{"compound": "ZnMg₆O₇", "space_group": "R3̄m", "method": "PET-OMat-S (machine-learned potential)", "cell volume per atom [Å3/atom]": 10}
{"compound": "Zn₂MgTe₃", "space_group": "P3m1", "method": "WC", "calculated E_g [eV]": 1.2}
{"compound": "nickel digermanide", "space_group": "Fm3̄m", "method": "rSCAN", "formation energy from the elements [eV/atom]": -0.1}
{"compound": "CsCl-type nickel monoaluminide", "system": "ε = +2% along [110], all other strain components zero", "method": "DFT-LDA", "remark": "without LO-TO splitting", "highest Γ-point phonon frequency [1/cm]": 310}
{"compound": "PdGeS₄", "space_group": "C2/m", "method": "TASK", "directional harmonic mean hole mass ⟨1/m_h*⟩⁻¹ [m0]": 0.831}
{"compound": "VF3", "space_group": "Pm-3m", "method": "DFT (r2SCAN)", "lowest optical phonon frequency at Γ (imaginary shown as negative) [1/cm]": 200.4}
{"compound": "LiAgSc2Te4", "space_group": "I-4", "method": "PBE0", "calculated direct band gap [eV]": 3.353}
{"compound": "Ba4SbCl5", "space_group": "Immm", "method": "DFT (r2SCAN)", "cell volume per atom [Å3/atom]": 38}
{"compound": "Sn₃S₅Se", "space_group": "Cm", "method": "rVV10", "Hill-averaged shear modulus G_H [GPa]": 19.87, "Hill-averaged Young's modulus [GPa]": 50.32, "Voigt-Reuss-Hill Poisson ratio ν_VRH": 0.266}
{"compound": "Hg₂CdSTe₂", "space_group": "P3m1", "method": "DFT-LDA", "cell volume per atom [Å3/atom]": 30}
{"compound": "In₂Ir₂B", "space_group": "Immm", "method": "DFT (r2SCAN)", "lowest optical phonon frequency at Γ (imaginary shown as negative) [1/cm]": 78.97}
{"compound": "PtV₅", "space_group": "Cmmm", "method": "rev-vdW-DF2", "remark": "doubtful: it includes the strain energy of another functional's geometry", "formation energy from the elements [eV/atom]": -0.3}
{"compound": "InAg₈", "space_group": "I4/mmm", "method": "DFT (PBEsol)", "bulk modulus K [GPa]": 112}
{"compound": "Cd₄Se₃S", "space_group": "P4̄3m", "method": "DFT-LDA", "calculated E_g [eV]": 0.4}
{"compound": "Sn₂Hf₃SSe₉", "space_group": "P3m1", "method": "rVV10", "calculated direct band gap [eV]": 0.874}
{"compound": "Zn₂NbMg", "space_group": "Fm3̄m", "method": "DFT (r2SCAN)", "formation energy from the elements [eV/atom]": 0.1}
{"compound": "AlPdMg₄", "space_group": "I422", "method": "DFT (r2SCAN)", "electronic density of states near the Fermi level (within about 0.2 eV) [states/eV per atom]": 0.301}
{"compound": "V₃WSi₃Ge", "space_group": "Pm", "method": "DFT (PBEsol)", "V-site bond length averaged over the 12 nearest neighbours [Å]": 2.692}
{"compound": "Zn₄HgTe₅", "space_group": "R3m", "method": "Stillinger-Weber (force field)", "bulk modulus K [GPa]": 50}
{"compound": "AuAg₃Ta₆", "space_group": "Amm2", "method": "EAM (force field)", "remark": "doubtful: it relaxed to a cell whose proportions differ from the given one's by over 8%", "Hill-averaged shear modulus G_H [GPa]": 45.79, "Hill-averaged Young's modulus [GPa]": 124.2, "Γ-point frequency of the computational cell's topmost phonon branch [1/cm]": 164.8, "excess enthalpy over a mechanical mixture of I4/mmm Ta₃Au₂ and I4/mmm Ta₃Ag₂ [meV per atom]": -5.406, "Voigt-Reuss-Hill Poisson ratio ν_VRH": 0.356, "polycrystalline longitudinal sound velocity [km s⁻¹]": 3.746}
{"compound": "germanium diiodide", "space_group": "P3m1", "method": "DFT-LDA", "remark": "without LO-TO splitting", "highest Γ-point phonon frequency [1/cm]": 196}
{"compound": "SiSn", "space_group": "P6̄m2", "method": "PET-OMat-S (machine-learned potential)", "cell volume per atom [Å3/atom]": 28}
{"compound": "BiCuSeO", "space_group": "P4/nmm", "system": "at 6 GPa", "method": "DFT (PBEsol)", "cell volume per atom [Å3/atom]": 16}
{"compound": "aluminum niobate", "space_group": "P2/c", "method": "PET-OMAD-S (machine-learned potential)", "cell volume per atom [Å3/atom]": 10}